Computed values

At the HSE06 hybrid DFT level, rhombohedral AgSmO2 in R-3m (remark: without spin-orbit coupling) shows an electron density-of-states effective mass (HSE06) of 0.63 mₑ, a Nv*K* (electrons, HSE06) of 1.1, a HSE06 electron effective mass along the lightest direction of 0.39 mₑ, a HSE06 electron effective mass along the heaviest direction of 0.85 mₑ, a minimum same-k energy spacing from the lowest conduction band to the next near the conduction band minimum in HSE06 of 2.94 eV and an assured HSE06 conduction-band complexity factor of 1.1.